Ca$_{4}$Au$_{3}$Bi [I4/mmm, no. 139]
functional: r²SCAN
single-crystal elastic constant C11: 80.9 GPa
single-crystal elastic constant C12: 39.4 GPa
single-crystal elastic constant C13: 32.0 GPa
single-crystal elastic constant C33: 86.3 GPa
single-crystal elastic constant C44: 23.9 GPa
single-crystal elastic constant C66: 28.2 GPa